Simulation summary

* an adatom of Ni on free-standing monolayer WSe2 (2H) under 4% biaxial tension: r2SCAN+rVV10 favoured charge state q for E$_F$ in the middle of the gap 0.00 e